DFT results

compound  case  method  remark  result
a-InGaZnO<sub>4</sub> (cooling rate 3 K/ps)  Zn atom (bonded to 4 O; 3.08 Å from the defect) at an O vacancy holding one H (charge +1; as H on metal; the missing O was bonded to 1 Ga and 3 Zn; nearest metals Ga at 1.8 Å, Zn at 1.9 Å, Zn at 2.9 Å, Zn at 3.1 Å and Ga at 3.3 Å)  HSE06 on r2SCAN geometries  such values missed their lab check; a learned potential made the glass; includes a lasting rearrangement of the glass  quadrupole coupling C_Q of ⁶⁷Zn -22.9 MHz
aqueous conversion of [Ce(C2O4)(H2O)6]²⁺ (square antiprismatic, singlet, ligand bound by 2 carboxyl O) to [Ce(C2HO4)(OH)(H2O)6]²⁺ (dodecahedral, singlet, ligand bound by 1 carboxyl O, protonated at carboxyl O)  balanced by liquid water; ligand, in any protonation state: oxalate  r2SCAN-D4/SMD//B3LYP-D4 with no outer waters  not checked against measurements  standard Gibbs energy change at 25 °C 22.2 kJ/mol